amorphous InGaZnO₄ (a-InGaZnO₄), O atom (bonded to 2 Ga and 1 Zn; 2.85 Å from the defect) at an O vacancy holding two H (charge 0; as two H on metals; the missing O was bonded to 1 Ga and 2 Zn; nearest metals Zn at 1.5 Å, Zn at 2.7 Å, Zn at 2.8 Å, Zn at 3.5 Å and Ga at 3.5 Å) by r2SCAN meta-GGA (remark: not checked against measurements; a learned potential made the glass; the structure isn't a minimum in HSE06; includes a lasting rearrangement of the glass; with the core hole its sign may differ) => initial-state O 1s binding-energy shift (relative to its element's mean in the defect-free film) 0.15 eV, initial-state O 1s binding-energy shift (relative to the same atom without the defect) 0.11 eV